Calculated properties

When manganese substituting for hafnium (Mn_Hf) in Hf3VC4 in #221 (1 in 12) is calculated with r²SCAN, the DOS within ~0.4 eV of EF is 0.278 states/eV per atom, the spin polarization near the Fermi level is 1.31 %, the total spin moment ms of the cell is 2.827 μB and the largest on-site spin moment is 2.772 μB.
We ran PBEsol on carbon substituting for phosphorus (C_P) in BaGaP2O8 in #147 (1 in 6) and found that its DOS within ~0.4 eV of EF is 0.662 states/eV per atom.
We ran r²SCAN+SOC on aluminum substituting for zinc (Al_Zn) in NbPd5Zn in #123 (1 in 4) and found that its DOS within ~0.4 eV of EF is 0.201 states/eV per atom.
We ran r²SCAN on iridium substituting for niobium (Ir_Nb) (5-fold site) in tetragonal Nb4N3 (1 in 20) and found that its DOS within ~0.4 eV of EF is 0.415 states/eV per atom.
When Ge substituting for As in La5In2As in I4/mcm (1 in 4) is calculated with LDA, the DOS within ~0.4 eV of EF is 0.978 states/eV per atom.
When NiAs-type TiS is calculated with LDA, the DOS within ~0.4 eV of EF is 0.631 states/eV per atom.
We ran HSEsol on indium substituting for aluminum (In_Al) (next to 6 Al, 3 Cu and 3 W) in WMoCu2Al8 in #149 (1 in 24) and found that its DOS within ~0.4 eV of EF is 0.416 states/eV per atom.
We ran HSE12s on niobium substituting for titanium (Nb_Ti) (site 2 of 2) in Ti3MoCo2Si3 in #38 (1 in 12) and found that its DOS within ~0.4 eV of EF is 0.347 states/eV per atom.
We ran HSE12 on Pd2ZnSi2 in #12 and found that its DOS within ~0.4 eV of EF is 0.234 states/eV per atom.
When Mg4Pt2PdAg in #166 is calculated with PBEsol, the DOS within ~0.4 eV of EF is 0.331 states/eV per atom.
When Ag2ZnSiS2Te2 in #42 is calculated with PBEsol, the DOS within ~0.4 eV of EF is 0.082 states/eV per atom.
We ran LDA on 1T-NbS2 in P-3m1 and found that its DOS within ~0.4 eV of EF is 0.534 states/eV per atom.
We ran HSE06 on PdBiSe in P3m1 and found that its DOS within ~0.4 eV of EF is 0.358 states/eV per atom.
When Y2TaPt9 in #123 is calculated with HSEsol, the DOS within ~0.4 eV of EF is 0.288 states/eV per atom.
When a neutral palladium vacancy (V_Pd) (site 3 of 4) in PtPd9Bi2 in #123 (24-atom cell) is calculated with r²SCAN, the DOS within ~0.4 eV of EF is 0.899 states/eV per atom.
When iron substituting for copper (Fe_Cu) in CuCr2Te4 in #141 (1 in 4) is calculated with PBEsol (remark: doubtful), the DOS within ~0.4 eV of EF is 0.388 states/eV per atom, the spin polarization near the Fermi level is 6.56 % and the total spin moment ms of the cell is 24.81 μB.
When Mg2ScZn in #139 is calculated with r²SCAN, the DOS within ~0.4 eV of EF is 0.477 states/eV per atom.
When a neutral niobium-on-rhodium antisite defect (Nb_Rh) in NbRhCoGa in #119 (32-atom cell) is calculated with HSE12s, the DOS within ~0.4 eV of EF is 0.324 states/eV per atom.
We ran PBEsol on Au6InSb in P-6m2 and found that its DOS within ~0.4 eV of EF is 0.329 states/eV per atom, its isotropic shear modulus μ (Hill approximation) is 10.93 GPa, its Hill-averaged Young's modulus is 31.90 GPa, its elastic stiffness c11 is 133.3 GPa, its elastic stiffness c12 is 124.2 GPa and its elastic stiffness c13 is 131.1 GPa.
When La8Ge3Se5 in R-3m is calculated with HSE06, the DOS within ~0.4 eV of EF is 0.236 states/eV per atom.
We ran HISS on a neutral antimony vacancy (V_Sb) in La5Si2Sb in #69 (32-atom cell) (remark: doubtful: the cells may differ in a second way, such as a distortion that only some of them made, so their differences needn't come from the stated change) and found that its DOS within ~0.4 eV of EF is 0.935 states/eV per atom.
When NbAu2 in Cmmm is calculated with AM05, the DOS within ~0.4 eV of EF is 0.375 states/eV per atom.
We ran HSE06 on a neutral palladium vacancy (V_Pd) (next to 2 Cu, 6 In and 6 Pd) in Pd6CuIn5 in #12 (24-atom cell) and found that its DOS within ~0.4 eV of EF is 0.303 states/eV per atom.
We ran rev-vdW-DF2 on a neutral sulfur vacancy (V_S) (site 1 of 3) in a sheet of Nb2RhS6 (45-atom cell) and found that its DOS within ~0.4 eV of EF is 0.329 states/eV per atom.
When Ta4NbW11 in #115 is calculated with r²SCAN+SOC, the DOS within ~0.4 eV of EF is 0.443 states/eV per atom.
We ran PBEsol on a neutral Ir interstitial in Sr3IrN3 in P63/m (28-atom cell) and found that its DOS within ~0.4 eV of EF is 0.593 states/eV per atom.
We ran HSE06 on lead substituting for tin (Pb_Sn) in Ag6SnSb in #123 (1 in 4) (remark: doubtful) and found that its DOS within ~0.4 eV of EF is 0.237 states/eV per atom.
We ran HISS on Hf2NbSe3Te3 in #1 and found that its DOS within ~0.4 eV of EF is 0.318 states/eV per atom.
We ran OFR2 on a neutral indium vacancy (V_In) (site 3 of 4) in ordered InP0.875As0.125 in #47 (32-atom cell) and found that its DOS within ~0.4 eV of EF is 0.522 states/eV per atom.
When La2Ni3AlGe4 in #21 is calculated with r²SCAN, the DOS within ~0.4 eV of EF is 0.407 states/eV per atom.
When a neutral palladium-on-zinc antisite defect (Pd_Zn) in TiPdZnAl in #216 (32-atom cell) is calculated with r²SCAN, the DOS within ~0.4 eV of EF is 0.471 states/eV per atom.
When ZrAg2In in #225 is calculated with r²SCAN, the DOS within ~0.4 eV of EF is 0.372 states/eV per atom.